First-principles data

compound; symmetry; theory; remark; net magnetization [μB/atom]
Ni4Sr6NaO15; R32; r2SCAN; -; 0.0
PbPt24Ni6Ho; P4/mmm; r2SCAN; "4f moments left out; the magnetic order is undecided"; 0.2
TaCu16Gd7O32; P2; r2SCAN+U; the magnetic order is undecided; 0.4
W3Ti3C2N4; P63/mmc; r2SCAN; -; 0.0
Sn6NiCa2; Fm-3m; r2SCAN; -; 0.0
Mg3Sc4Si2; P2/m; r2SCAN; the magnetic order is undecided; 0.0
GaLi2BS4; Pc; HSE06; -; 0.0
NiNb10Si5; I422; r2SCAN; -; 0.0
Ti2SiSeS; P4/nmm; r2SCAN; -; 0.0
AlInP2; Cm; r2SCAN; -; 0.0
BiAg2Y5; I4/mcm; r2SCAN; -; 0.0
AgTaTeO6; P312; HSE06; -; 0.0